Simulation summary

HSE06+D3(BJ)//r2SCAN+rVV10 predicts that bare anatase TiO2(101) (remark: a thin slab's edges, which may be those of its other face) has a valence band maximum relative to the vacuum level of -8.47 eV and a conduction band minimum relative to the vacuum level of -4.58 eV.
HSE06 predicts that a pair made of a magnesium substitutional on silicon and a silicon-on-carbon antisite in 4H-silicon carbide (on the hexagonal site of Si and the quasi-cubic site of C, magnetic moment 1 μB at charge +1 and 0 μB at charge 0, metastable configuration at charge 0) (remark: it has rearranged away from the named sites; one charge is never the lowest (negative U); such values missed their lab check) has an emission width at 0 K (electron capture at charge +1) of 0.38 eV.
HISS gives a Ga dangling bond (backed by three N) near the interface of HfO2 on GaN(0001) (0.7 Å into the GaN from interface 1, the Ga face, (0001), of GaN against HfO2, total charge 0, reaction: Ga-H → bare Ga + H on a nearby anion) (remark: one path at one site in one model; not checked against measurements) a forward barrier of 2.53 eV.
HSE06 ΔSCF on r2SCAN+rVV10 geometries gives an O atom (in CHO2; bonded to C; accepting 2 H bonds from O) of reacted HCOOH (split into CHO2 (on Hf) and H (on O)) on hydroxylated monoclinic HfO2(001), with 7.6 bridging OH per nm² (coverage 0.95 per nm²) (remark: not checked against measurements; other products may be lower) a core-level O 1s binding-energy shift (relative to O bonded to C in gaseous HCOOH) of -1.93 eV.